Simulation summary

Within DFT (LDA), AgScO$_3$ (P6$_3$cm) (at 8 GPa) is found to have a volume of 11.4 Å³ per atom.